| Formula | Space group | Case | Functional | Remark | Substitution energy [eV] |
|---|---|---|---|---|---|
| ordered Ge$_{0.5}$Si$_{0.5}$O$_{2}$ | Cmmm | In atom occupying a Ge lattice site, +1.6% (001) epitaxial strain ({001} in tetragonal indexing), dopant fraction 1/4 | DFT (PBEsol) | doubtful: it includes the strain energy of another functional's geometry | 3.07 |